DFT results

Compound  Space group  Method  Remark  Magnetization M [Bohr magnetons per atom]
La2YbPd2  Cmmm  GGA-PBE  -  0.00
CuSi5P2  P-4m2  r²SCAN  -  0.00
Cu2CdTiTe4  P-42m  r²SCAN  -  0.00
LiAlP2S6  R3  r²SCAN+rVV10  -  0.00
TeSe  P3_121  optB86b-vdW  -  0.00
CuAuS  Cmcm  r²SCAN  -  0.00
Ho2AlSn2  P4/mbm  r²SCAN  4f moments left out  0.00
LiBe2F5  C2  r²SCAN  -  0.00
BiSb3O6  P1  rev-vdW-DF2  -  0.00
RbPd2Se3  P-3m1  optB86b-vdW  -  0.00
Ti2GaO  P6_3/mmc  r²SCAN+rVV10  -  0.00
CsCuCdS2  P3m1  r²SCAN+rVV10  -  0.00
LiPbAlS4  I-4  r²SCAN  -  0.00
Li2Sr2MoN4  P-1  GGA-PBEsol  -  0.00
Y3Ag3Hg2  P-62m  r²SCAN+rVV10  -  0.00
Cs2Br5F  P4mm  r²SCAN+rVV10  -  0.00
Y4C2I5  C2/m  r²SCAN+rVV10  -  0.00
Bi2Si2O7  C2/m  HSE  -  0.00
KSi4(SeH)3Se7  R3  r²SCAN+rVV10  -  0.00
TlAsTe2  R-3m  HSE06+D3  -  0.00
RuRhSb2  P2_1/m  r²SCAN+rVV10  -  0.00
rocksalt ThC  -  GGA-PBEsol  -  0.00
KN3  C2/m  r²SCAN+rVV10  -  0.00
β-Ga2Se3  Cc  r²SCAN+D4  -  0.00
Th2AsN2  P-3m1  r²SCAN+rVV10  the magnetic order is undecided  0.00
LiY2Ga3  P3m1  r²SCAN  -  0.00
Li3UF6  P4mm  r²SCAN+U  the magnetic order is undecided  0.30
BeSiN2  Pmc2_1  r²SCAN  -  0.00
Sr2Pt2Al  Immm  r²SCAN  -  0.00
HClO  Cmc2_1  r²SCAN+rVV10  -  0.00
CaMg7Pd  P312  r²SCAN  -  0.00
Rb2BeSiO4  F-43m  PBE0  -  0.00